DFT results

PBEsol gives the band of the antisymmetric C-H stretch of CH2 bonded to C and O (one mode per cell) at the reacting site after the step O-H* + SiMe3(OEt) → O-SiMe2(OEt)* + CH4 on SiO₂(101) (α-cristobalite, 4.9 single silanols/nm²) (1.6 nm² cell) (remark: not checked against measurements; the product may have lower forms; rough, from few k-points) an infrared intensity (per cell, summed over both in-plane directions) of 16 km/mol.